Calculated properties

Within RPBE, the Σ7 (321) twin boundary in B20 CoSi (remark: not checked against measurements) is found to have a grain boundary energy of 1.240 J/m².
Σ3 (110)/(114)[1-10] ATGB in fcc Ag was studied in PBEsol (remark: the same calculation in r2SCAN missed its lab check), where its grain boundary energy equals 0.329 J/m².
the asymmetric 43.1° grain boundary (3 -15 5)/(13 -9 3) (Σ37) in fcc Rh was studied in RPBE (remark: not checked against measurements), where its grain boundary energy equals 1.46 J/m².
Within PBEsol, the Σ99 (557)[1-10] symmetric tilt grain boundary in rock-salt MgO (remark: not checked against measurements) is found to have a grain boundary energy of 2.230 J/m².
Within r2SCAN, the Σ15 (5-12)[11-2] symmetric tilt grain boundary in CsCl-type IrAl (remark: not checked against measurements) is found to have a grain boundary energy of 1.576 J/m² and an excess volume per area of 0.51 Å.
Within PBEsol, the (11-22) TB in WC (WC type) (remark: not checked against measurements) is found to have a grain boundary energy of 3.556 J/m².
Within r2SCAN, the Σ3 (552)/(112)[1-10] asymmetric tilt grain boundary in fcc Al (remark: this method missed its lab check) is found to have a grain boundary energy of 0.239 J/m² and an excess volume per area of 0.19 Å.
the Σ19 (116)[1-10] symmetric tilt grain boundary in CsCl-type NiAl was studied in r2SCAN (remark: not checked against measurements), where its grain boundary energy equals 1.152 J/m² and its excess volume per area equals 0.29 Å.
the asymmetric 41° GB in hcp Ru with (1 0 -1 -2) of one grain parallel to (-1 6 -5 -16) of the other was studied in r2SCAN (remark: not checked against measurements), where its grain boundary energy equals 2.19 J/m².
the Σ37 (610)[001] symmetric tilt grain boundary in fcc Ir was studied in r2SCAN (remark: this method missed its lab check), where its grain boundary energy equals 1.894 J/m² and its excess volume per area equals 0.37 Å.
Within RPBE, the Σ13 (111) twist grain boundary in fcc Cu (remark: the same calculation in r2SCAN missed its lab check) is found to have a grain boundary energy of 0.337 J/m².
the Σ13 (510)[001] symmetric tilt grain boundary in C11b MoSi2 was studied in RPBE (remark: not checked against measurements), where its grain boundary energy equals 1.497 J/m².
the asymmetric 50.1° grain boundary (2 -3 0)/(-2 8 -7) (Σ39) in CsCl-type RuAl was studied in PBEsol (remark: not checked against measurements), where its grain boundary energy equals 1.75 J/m².
the Σ19 (116)[1-10] symmetric tilt grain boundary in bcc W was studied in PBEsol (remark: the same calculation in r2SCAN missed its lab check), where its grain boundary energy equals 2.633 J/m².
Within PBEsol, the Σ5 (210)[001] symmetric tilt grain boundary in rock-salt TiN (remark: not checked against measurements) is found to have a grain boundary energy of 1.956 J/m².
the (21-32) TB in hcp-Ti was studied in r2SCAN (remark: this method missed its lab check), where its grain boundary energy equals 0.784 J/m² and its excess volume per area equals 0.04 Å.
Within RPBE, the Σ89 (13 3 0)[001] symmetric tilt grain boundary in bcc Mo (remark: the same calculation in r2SCAN missed its lab check) is found to have a grain boundary energy of 1.880 J/m².
the (211) twin boundary in C11b-structured WSi2 was studied in PBEsol (remark: not checked against measurements), where its grain boundary energy equals 1.594 J/m².
Within r2SCAN, the Σ27 (552)[1-10] symmetric tilt grain boundary in bcc Fe (remark: this method missed its lab check; r2SCAN probably overstates its magnetism) is found to have a grain boundary energy of 1.384 J/m² and an excess volume per area of 0.22 Å.
Within PBEsol, the twin boundary on (213) in MnP-type NiSi (remark: not checked against measurements) is found to have a grain boundary energy of 0.760 J/m².
the Σ51 (551)[1-10] symmetric tilt grain boundary in CsCl-type RhAl was studied in PBEsol (remark: not checked against measurements), where its grain boundary energy equals 1.470 J/m².
the Σ81 (778)[1-10] symmetric tilt grain boundary in bcc Ta was studied in PBEsol (remark: the same calculation in r2SCAN missed its lab check; a lower structure may exist; may depend on the cell's size), where its grain boundary energy equals 1.400 J/m².
Within RPBE, the twin boundary on (10-11) in WC-type MoP (remark: not checked against measurements) is found to have a grain boundary energy of 0.838 J/m².
Within HSE06, the Σ13 (431)[-111] symmetric tilt grain boundary in diamond-cubic C (remark: not checked against measurements) is found to have a grain boundary energy of 3.564 J/m².
the Σ3 (441)_1/(225)_2 ATGB (rotation axis [1-10]) in diamond-cubic Si was studied in PBEsol (remark: not checked against measurements), where its grain boundary energy equals 0.383 J/m².
the Σ13 (31-40)[0001] symmetric tilt grain boundary in hcp Re was studied in RPBE (remark: the same calculation in r2SCAN missed its lab check), where its grain boundary energy equals 1.520 J/m².
the Σ9 (111)/(-1-15)[1-10] asymmetric tilt grain boundary in L12 Al3Sc was studied in PBEsol (remark: not checked against measurements), where its grain boundary energy equals 0.834 J/m².
the Σ37 (743)[-111] symmetric tilt grain boundary in bcc Nb was studied in r2SCAN (remark: this method missed its lab check; may depend on the cell's size), where its grain boundary energy equals 0.687 J/m² and its excess volume per area equals 0.08 Å.
Within RPBE, the twin boundary on (21-34) in WC-type TaN (remark: not checked against measurements; a lower structure may exist) is found to have a grain boundary energy of 2.752 J/m².
Within PBEsol, the asymmetric 48.2° grain boundary (5 -7 1)/(-1 -1 1) (Σ15) in fluorite NiSi2 (remark: not checked against measurements) is found to have a grain boundary energy of 0.95 J/m².
Within RPBE, the Σ51 (551)[1-10] symmetric tilt grain boundary in rock-salt ZrN (remark: not checked against measurements) is found to have a grain boundary energy of 1.781 J/m².